intermetallic Hf3TiIn4 (No. 53) / r2SCAN / net moment 0.00 μB/atom
VFe4Rh (Cmmm) / r2SCAN / net moment 1.59 μB/atom
CaLaNiFeO6 (No. 7) / r²SCAN+U / net moment 0.50 μB/atom
EuPt2Si2 (europium platinum silicide) (No. 129) / r2SCAN / net moment 0.00 μB/atom
K5Np2F12 (potassium neptunium fluoride) (No. 12) / r2SCAN / net moment 0.37 μB/atom
Hg2RuBr8 (P-1) / r²SCAN+rVV10 / net moment 0.00 μB/atom
Li3In3CrCl8 (lithium indium chromium chloride) (No. 12) / r²SCAN+U / net moment 0.27 μB/atom
intermetallic YTa2Pd9 (No. 123) / r2SCAN / net moment 0.07 μB/atom
K5Ti2F12 (P1) / r²SCAN+U / net moment 0.05 μB/atom
YCo6As4 (yttrium cobalt arsenide) (No. 187) / r2SCAN / net moment 0.00 μB/atom
CsNp2O7 (cesium neptunium oxide) (No. 10) / r2SCAN / net moment 0.00 μB/atom
Na3CeY2Se6 (C2/m) / r²SCAN+rVV10 / net moment 0.08 μB/atom
TiNbI6 (titanium niobium iodide) (No. 12) / r²SCAN+U+rVV10 / net moment 0.25 μB/atom
MnScO3 (manganese scandium oxide) (No. 14) / r²SCAN+U / net moment 0.80 μB/atom
LaFe2C3 (lanthanum iron carbide) (No. 63) / r2SCAN / net moment 0.00 μB/atom
La3AuGe3 (lanthanum gold germanide) (No. 44) / r2SCAN / net moment 0.00 μB/atom
Ti2CoNiPt2Zn2 (No. 115) / r2SCAN / net moment 0.00 μB/atom
C24H38N4NiO4P2S4 (No. 2) / r²SCAN+rVV10 / net moment 0.03 μB/atom
La3AgFe4O12 (lanthanum silver iron oxide) (No. 6) / r²SCAN+U / net moment 0.00 μB/atom
intermetallic Ni2RhCu (No. 139) / r2SCAN / net moment 0.57 μB/atom
intermetallic Ti3Cu2In2 (No. 65) / r2SCAN / net moment 0.00 μB/atom
Nb5Fe6Al (Immm) / r2SCAN / net moment 0.00 μB/atom
HgInZrI6 (P312) / r²SCAN+rVV10 / net moment 0.00 μB/atom
YbAcS3 (ytterbium actinium sulfide) (No. 63) / r2SCAN / net moment 0.00 μB/atom
LaCoNiP2 (lanthanum cobalt nickel phosphide) (No. 119) / r2SCAN / net moment 0.34 μB/atom
Li4Mn3Cr(PO4)4 (No. 6) / r²SCAN+U / net moment 0.04 μB/atom
Cs2RuI2F4 (No. 12) / r²SCAN+rVV10 / net moment 0.22 μB/atom
intermetallic NaEuPd4 (No. 216) / r2SCAN / net moment 1.12 μB/atom
LaZr2Co9 (R-3m) / r2SCAN / net moment 0.98 μB/atom
La18Co28In3 (I4/mmm) / r2SCAN / net moment 0.71 μB/atom
Ba6ZnMn2Cl6F12 (No. 147) / r²SCAN+U / net moment 0.37 μB/atom
CsFe2Br8 (cesium iron bromide) (No. 12) / r²SCAN+U+rVV10 / net moment 0.00 μB/atom